DFT results

formula, symmetry, system, theory, remark, result
Ag6Al, R-3, "(11-20) surface, 3.8 Å film", DFT-r2SCAN, -, surface energy 1.1 J/m2
monoclinic Hf2Se3, "P2_1/m, no. 11", -, DFT-PBEsol, -, density of states within about 0.2 eV of the Fermi level 0.444 states/eV per atom
monoclinic InHf5N4, "C2/m, no. 12", -, DFT-r2SCAN, -, density of states within about 0.4 eV of the Fermi level 0.505 states/eV per atom
monoclinic SnGe4Si, "Pm, no. 6", "neutral silicon-on-tin antisite (Si_Sn) (next to 4 Ge), periodic cell with 24 atoms", DFT-PBEsol, -, density of states within about 0.4 eV of the Fermi level 0.075 states/eV per atom
tetragonal Ca4MgGa3, "P4/mmm, no. 123", -, DFT-r2SCAN, -, lattice constant a 5.223 Å; lattice constant c 7.475 Å
HfPt4Se10, P-3m1, "neutral Se vacancy (site 1 of 5), 45-atom cell, from the pure elements", HSE06+D3(BJ), doubtful: it includes the strain energy of another functional's geometry, formation energy 2.6 eV
rhombohedral In3GaTeSe3, "R3m, no. 160", -, HSEsol, -, theoretical widest gap near the Fermi level 0.709 eV; theoretical gap between filled and empty levels 0.709 eV
Zr2AuB2, Cmmm, "(110) surface, 12.2 Å film", DFT-PBEsol, -, surface energy 2.7 J/m2
tetragonal Mg5La4Y, "P4/mmm, no. 123", "(110) slab, t_film = 11.0 Å", DFT-PBEsol, doubtful, density of states within about 0.2 eV of the Fermi level 1.160 states/eV per atom
tetragonal Zr2Ge, "I4/mmm, no. 139", -, DFT-r2SCAN, -, lattice constant a 3.938 Å; lattice constant c 15.47 Å; density 7.060 g/cm³; mean distance to the nearest neighbour 2.795 Å; shortest distance between two atoms 2.785 Å
MgCd2ZnSe4, P-42m, "neutral Zn-on-Cd antisite, 32-atom cell", DFT-PBEsol, -, theoretical widest gap near the Fermi level 1.076 eV; theoretical gap between filled and empty levels 1.076 eV
rhombohedral Ti2CSb, "R-3m, no. 166", "nitrogen substitutional on carbon (N_C), substitution level 1/7", PET-OMAD-S (machine-learned potential), -, substitution energy -1.7 eV
orthorhombic Rh5Ge2Si, "Pbam, no. 55", "(100) slab, t_film = 10.7 Å", DFT-r2SCAN, -, surface energy 1.7 J/m2
tetragonal Mn2GeSe4, "I-42m, no. 121", -, DFT (LDA), not the ground state, density of states within about 0.2 eV of the Fermi level 0.200 states/eV per atom; spin polarisation near the Fermi level 62.35 %; largest spin moment on one atom 4.153 μB
monoclinic InGa2P2Sb, "Cm, no. 8", "(010) slab, t_film = 6.2 Å", DFT-HSE06, -, mean distance to the nearest neighbour 2.429 Å; distance between the film's outermost nuclei 4.818 Å; shortest distance between two atoms 2.320 Å
orthorhombic V3Rh5, "Amm2, no. 38", "neutral rhodium vacancy defect (Va_Rh) (site 1 of 3), 32-site supercell, μ_Rh at the Rh-rich limit", DFT-PBEsol, -, formation energy 2.8 eV
rhombohedral Sc4Ru2ZnGa, "R-3m, no. 166", -, PET-MAD-S 1.6 (machine-learned potential), -, volume 17 Å³/atom
cubic ordered Sc0.75Al0.25N, "P-43m, no. 215", -, DFT-PBEsol, -, volume 13 Å³/atom
triclinic Ca3Mn6S2I16, "P1, no. 1", well-separated dopants, LDA+U, -, net spin moment of the cell 28 μB; largest spin moment on one atom 4.562 μB
MgZrAg, P4/nmm, -, EAM (force field), doubtful: it relaxed to a cell whose proportions differ from the given one's by over 8%, lowest optical phonon at the zone centre (negative if imaginary) 81.22 cm⁻¹
triclinic Cs4FeO3, "P-1, no. 2", "neutral interstitial oxygen (O_i), periodic cell with 32 atoms", evGW0@r²SCAN, doubtful, theoretical widest gap near the Fermi level 1.568 eV
orthorhombic Hf2TiMoN2, "Amm2, no. 38", "(010) slab, t_film = 11.2 Å", DFT-r2SCAN, -, work function 3.8 eV
rhombohedral Ir3TeS, "R3, no. 146", -, DFT-HSE06, -, density of states within about 0.4 eV of the Fermi level 0.468 states/eV per atom
hexagonal TiV2, "P6_3/mmc, no. 194", "(10-10) slab, t_film = 13.0 Å", DFT (LDA), doubtful: it includes the strain energy of another functional's geometry, surface energy 2.3 J/m2